First-principles data

Q: What does PW91 give for HfSiC2 (P63mc)?
A: The electron effective mass is 0.31 m0.

Q: What does GGA-PBEsol give for MgZnO2 (magnesium zinc oxide) (R-3m) (under biaxial strain of +1.5% in the (0001) plane)?
A: The electron effective mass is 0.25 m0.

Task: estimate the GGA-PBE result for Li2GaAlO4 (lithium gallium aluminum oxide) (C2/m) (under biaxial strain of +1% in the (001) plane).
Answer: electron effective mass 0.45 m0

Q: What does GLLB-SC give for Ti2N2O (Cmc21)?
A: The electron effective mass is 1.02 m0.

Task: estimate the PW91 result for YIn2N3 (P-3m1).
Answer: electron effective mass 0.12 m0

Task: estimate the DFT-LDA result for CdHgZr2S6 (R32) (+1.6% biaxial strain in the (0001) plane, other dimensions held).
Answer: electron effective mass 0.39 m0

Q: What does GLLB-SC give for CdZnTe2 (cadmium zinc telluride) (R3m) (under biaxial strain of -1% in the (0001) plane)?
A: The electron effective mass is 0.08 m0.

Task: estimate the r²SCAN result for MgCdZn3S5 (magnesium cadmium zinc sulfide) (R3m).
Answer: electron effective mass 0.20 m0

Task: estimate the DFT-LDA result for AgNO2 (Imm2) (under uniaxial strain of -1.2% in the [100] direction) (remark: doubtful).
Answer: electron effective mass 1.34 m0

Q: What does RPBE give for YScAlInN4 (Cm)?
A: The electron effective mass is 0.44 m0.

Q: What does r²SCAN give for CaLa2S4 (calcium lanthanum sulfide) (I-42d)?
A: The electron effective mass is 0.68 m0.

Task: estimate the GGA-PBEsol result for Ca2SrP2O8 (R-3m).
Answer: electron effective mass 1.36 m0

Q: What does GLLB-SC give for TeF4 (P212121)?
A: The electron effective mass is 1.49 m0.

Q: What does rSCAN give for InAl3P4 (indium aluminum phosphide) (P3m1)?
A: The electron effective mass is 0.38 m0.

Q: What does GGA-PBEsol give for CsBe2BO3F2 (R32)?
A: The electron effective mass is 0.50 m0.

Q: What does PW91 give for TiNiSi (F-43m)?
A: The electron effective mass is 0.90 m0.

Task: estimate the GLLB-SC result for HfTiO4 (hafnium titanium oxide) (P-4m2) (under an applied pressure of 12 GPa) (remark: doubtful).
Answer: electron effective mass 1.47 m0

Q: What does GGA-PBE give for Fe3AlO6 (iron aluminum oxide) (R3) (under uniaxial strain of +1.6% in the [0001] direction) (remark: doubtful)?
A: The electron effective mass is 3.68 m0.

Q: What does PBE+D3(BJ) give for MgSn5O6 (P4mm) (-0.75% biaxial strain in the (001) plane)?
A: The electron effective mass is 0.35 m0.

Q: What does PBE+D3 give for CdZn4Se5 (cadmium zinc selenide) (I-4m2) (under biaxial strain of -3% in the (100) plane)?
A: The electron effective mass is 0.09 m0.

Q: What does GGA-PBEsol give for AuSbSSe (R3m) (under an applied pressure of 1 GPa) (remark: doubtful: the gap is so narrow that the bands may be inverted)?
A: The electron effective mass is 0.20 m0.

Task: estimate the GGA-PBE result for GeSi5C5Sn (P3) (remark: doubtful).
Answer: electron effective mass 0.35 m0

Task: estimate the GGA-PBEsol result for CuInW2O8 (copper indium tungsten oxide) (P2) (under uniaxial strain of +2% in the [001] direction) (remark: doubtful).
Answer: electron effective mass 2.12 m0

Q: What does GGA-PBEsol give for CdZn3S4 (Amm2)?
A: The electron effective mass is 0.17 m0.